r2SCAN+rVV10 gives a neutral Au-on-Ga antisite (Au_Ga) (site 1 of 3) in Ga3AuNi4 in P4/mmm (32-atom simulation cell, with respect to the elemental phases) an energy of formation of 1.0 eV.
AM05 gives a neutral Hf-on-Zr antisite (Hf_Zr) in ZrHfCa2Sb4 in P2/m (32-atom simulation cell, with respect to the elemental phases) (remark: doubtful: it includes the strain energy of another functional's geometry) an energy of formation of 0.3 eV.
DFT-LDA predicts that a neutral Se vacancy (V_Se) in ZnCd3Se4 in P-43m (32-atom simulation cell, with respect to the elemental phases) has an energy of formation of 2.7 eV.
MS1 gives a neutral Al-on-Ga antisite (Al_Ga) (site 2 of 2) in AlGa3N2P2 in Amm2 (32-atom simulation cell, with respect to the elemental phases) (remark: doubtful: it includes the strain energy of another functional's geometry) an energy of formation of -1.3 eV.
PET-MAD-S 1.6 (machine-learned potential) predicts that a neutral In-on-Pd antisite (In_Pd) (site 1 of 3) in InPd3Mg4 in P4/mmm (32-atom simulation cell, with respect to the elemental phases) has an energy of formation of 1.4 eV.
HSE06 hybrid DFT predicts that a neutral Ta vacancy (V_Ta) in Ni9Ta2Y in R-3m (36-atom simulation cell, with respect to the elemental phases) (remark: doubtful: it includes the strain energy of another functional's geometry) has an energy of formation of 2.2 eV.
PET-OMat-S (machine-learned potential) gives a neutral Te vacancy (site 2 of 2) in CaMo6Te6 in P-6 (26-atom cell, from the pure elements) an energy of formation of 2.5 eV.
r2SCAN+D3(BJ)-ATM predicts that neutral interstitial Sc (Sc_i) in Al4Ti2Sc in I4/mmm (28-atom simulation cell, with respect to the elemental phases) has an energy of formation of 2.3 eV.